Computed values

| Formula | Symmetry | Theory | Result |
|---|---|---|---|
| Ca2AgGa | Amm2 | DFT (r2SCAN) | Im ε_inter at ħω = 0.5 eV 43; Im ε_inter at ħω = 0.75 eV 33; Im ε_inter at ħω = 1 eV 22; Im ε_inter at ħω = 1.25 eV 19; Im ε_inter at ħω = 1.5 eV 16; Im ε_inter at ħω = 2 eV 9.8 |
| rhombohedral Sb | R-3m | r2SCAN+rVV10 | Im ε_inter at ħω = 0.5 eV 83; Im ε_inter at ħω = 0.75 eV 74; Im ε_inter at ħω = 1 eV 68; Im ε_inter at ħω = 1.25 eV 62; Im ε_inter at ħω = 1.5 eV 55; Im ε_inter at ħω = 2 eV 47 |
| BaMg2In4Al | R-3m | DFT (r2SCAN) | Im ε_inter at ħω = 0.5 eV 109; Im ε_inter at ħω = 0.75 eV 88; Im ε_inter at ħω = 1 eV 39; Im ε_inter at ħω = 1.25 eV 32; Im ε_inter at ħω = 1.5 eV 31; Im ε_inter at ħω = 2 eV 23 |
| DyRhIn5 | P4/mmm | DFT (r2SCAN) | Im ε_inter at ħω = 0.5 eV 33; Im ε_inter at ħω = 0.75 eV 32; Im ε_inter at ħω = 1 eV 30; Im ε_inter at ħω = 1.25 eV 25; Im ε_inter at ħω = 1.5 eV 26; Im ε_inter at ħω = 2 eV 25 |
| Ta2Si | I4/mcm | DFT (r2SCAN) | Im ε_inter at ħω = 0.5 eV 61; Im ε_inter at ħω = 0.75 eV 37; Im ε_inter at ħω = 1 eV 27; Im ε_inter at ħω = 1.25 eV 25; Im ε_inter at ħω = 1.5 eV 22; Im ε_inter at ħω = 2 eV 22 |
| TaCrMnGa | F-43m | DFT (r2SCAN) | Im ε_inter at ħω = 3 eV 26; Im ε_inter at ħω = 5 eV 10 |
| Ba3LaBi2O9 | P-3m1 | DFT (r2SCAN) | Im ε_inter at ħω = 3 eV 2.0; Im ε_inter at ħω = 5 eV 1.4 |
| YMgAl | P-62m | DFT (r2SCAN) | Im ε_inter at ħω = 0.5 eV 36; Im ε_inter at ħω = 0.75 eV 44; Im ε_inter at ħω = 1 eV 42; Im ε_inter at ħω = 1.25 eV 43; Im ε_inter at ħω = 1.5 eV 38; Im ε_inter at ħω = 2 eV 23 |
| BaMgAs2 | Fmm2 | r2SCAN+rVV10 | Im ε_inter at ħω = 3 eV 7.3; Im ε_inter at ħω = 5 eV 11 |
| ThNiCd | Cmcm | DFT (r2SCAN) | Im ε_inter at ħω = 3 eV 12; Im ε_inter at ħω = 5 eV 7.6 |
| BaPdPtAu3 | P-6m2 | DFT (r2SCAN) | Im ε_inter at ħω = 3 eV 10; Im ε_inter at ħω = 5 eV 4.6 |
| LiAg | I41/amd | DFT (r2SCAN) | Im ε_inter at ħω = 3 eV 2.0; Im ε_inter at ħω = 5 eV 3.4 |
| PdAu6 | P4/mmm | DFT (r2SCAN) | Im ε_inter at ħω = 3 eV 10; Im ε_inter at ħω = 5 eV 5.2 |
| CaSc2GaO | P4/mmm | DFT (r2SCAN) | Im ε_inter at ħω = 0.5 eV 1.2; Im ε_inter at ħω = 0.75 eV 2.1; Im ε_inter at ħω = 1 eV 13; Im ε_inter at ħω = 1.25 eV 19; Im ε_inter at ħω = 1.5 eV 27; Im ε_inter at ħω = 2 eV 23 |
| Ti4GaC3 | P63/mmc | DFT (r2SCAN) | Im ε_inter at ħω = 3 eV 15; Im ε_inter at ħω = 5 eV 12 |
| NbSeS | P-3m1 | r2SCAN+rVV10 | Im ε_inter at ħω = 0.5 eV 0.85; Im ε_inter at ħω = 0.75 eV 0.43; Im ε_inter at ħω = 1 eV 2.3; Im ε_inter at ħω = 1.25 eV 4.2; Im ε_inter at ħω = 1.5 eV 6.4; Im ε_inter at ħω = 2 eV 5.7 |
| ZrTe2 | C2/m | r2SCAN+rVV10 | Im ε_inter at ħω = 0.5 eV 6.5; Im ε_inter at ħω = 0.75 eV 12; Im ε_inter at ħω = 1 eV 20; Im ε_inter at ħω = 1.25 eV 23; Im ε_inter at ħω = 1.5 eV 26; Im ε_inter at ħω = 2 eV 15 |
| Y2B5 | P21/c | DFT (r2SCAN) | Im ε_inter at ħω = 3 eV 10; Im ε_inter at ħω = 5 eV 7.1 |
| Y4CoAg3 | P4/mmm | DFT (r2SCAN) | Im ε_inter at ħω = 0.5 eV 58; Im ε_inter at ħω = 0.75 eV 41; Im ε_inter at ħω = 1 eV 19; Im ε_inter at ħω = 1.25 eV 12; Im ε_inter at ħω = 1.5 eV 8.3; Im ε_inter at ħω = 2 eV 8.0 |
| NbAl | Cmmm | DFT (r2SCAN) | Im ε_inter at ħω = 0.5 eV 79; Im ε_inter at ħω = 0.75 eV 46; Im ε_inter at ħω = 1 eV 29; Im ε_inter at ħω = 1.25 eV 24; Im ε_inter at ħω = 1.5 eV 20; Im ε_inter at ħω = 2 eV 17 |
| MnFe2 | I41/amd | DFT (r2SCAN) | Im ε_inter at ħω = 0.5 eV 72; Im ε_inter at ħω = 0.75 eV 79; Im ε_inter at ħω = 1 eV 60; Im ε_inter at ħω = 1.25 eV 58; Im ε_inter at ħω = 1.5 eV 39; Im ε_inter at ħω = 2 eV 24 |
| NbNi6Sb | Pmm2 | DFT (r2SCAN) | Im ε_inter at ħω = 0.5 eV 59; Im ε_inter at ħω = 0.75 eV 51; Im ε_inter at ħω = 1 eV 38; Im ε_inter at ħω = 1.25 eV 33; Im ε_inter at ħω = 1.5 eV 32; Im ε_inter at ħω = 2 eV 30 |
| BaLaS2 | P63/mmc | r2SCAN+rVV10 | Im ε_inter at ħω = 3 eV 0.71; Im ε_inter at ħω = 5 eV 5.3 |
| La2Ta2O5Se2 | I4/mmm | DFT (r2SCAN) | Im ε_inter at ħω = 3 eV 0.72; Im ε_inter at ħω = 5 eV 4.9 |
| Ga8As7N | F-43m | DFT (r2SCAN) | Im ε_inter at ħω = 3 eV 8.4; Im ε_inter at ħω = 5 eV 18 |
| NiZn2Al | Pmmn | DFT (r2SCAN) | Im ε_inter at ħω = 0.5 eV 52; Im ε_inter at ħω = 0.75 eV 18; Im ε_inter at ħω = 1 eV 11; Im ε_inter at ħω = 1.25 eV 16; Im ε_inter at ħω = 1.5 eV 12; Im ε_inter at ħω = 2 eV 25 |
| ZrTeSe | C2/m | r2SCAN+rVV10 | Im ε_inter at ħω = 3 eV 4.5; Im ε_inter at ħω = 5 eV 11 |
| Ca2Ir2InSn3 | Cm | DFT (r2SCAN) | Im ε_inter at ħω = 0.5 eV 34; Im ε_inter at ħω = 0.75 eV 35; Im ε_inter at ħω = 1 eV 20; Im ε_inter at ħω = 1.25 eV 15; Im ε_inter at ħω = 1.5 eV 19; Im ε_inter at ħω = 2 eV 13 |
| Ca3Mg2Pt3 | P63/mcm | DFT (r2SCAN) | Im ε_inter at ħω = 0.5 eV 82; Im ε_inter at ħω = 0.75 eV 54; Im ε_inter at ħω = 1 eV 34; Im ε_inter at ħω = 1.25 eV 36; Im ε_inter at ħω = 1.5 eV 24; Im ε_inter at ħω = 2 eV 12 |
| PbCrO3 | Pm-3m | r2SCAN+U | Im ε_inter at ħω = 0.5 eV 24; Im ε_inter at ħω = 0.75 eV 17; Im ε_inter at ħω = 1 eV 6.1; Im ε_inter at ħω = 1.25 eV 1.9; Im ε_inter at ħω = 1.5 eV 1.7; Im ε_inter at ħω = 2 eV 1.3 |
| Mg2CuAg | P4/mmm | DFT (r2SCAN) | Im ε_inter at ħω = 0.5 eV 21; Im ε_inter at ħω = 0.75 eV 32; Im ε_inter at ħω = 1 eV 14; Im ε_inter at ħω = 1.25 eV 11; Im ε_inter at ħω = 1.5 eV 13; Im ε_inter at ħω = 2 eV 23 |
| TiMnFeSi | F-43m | DFT (r2SCAN) | Im ε_inter at ħω = 0.5 eV 26; Im ε_inter at ħω = 0.75 eV 5.4; Im ε_inter at ħω = 1 eV 5.9; Im ε_inter at ħω = 1.25 eV 10; Im ε_inter at ħω = 1.5 eV 14; Im ε_inter at ħω = 2 eV 27 |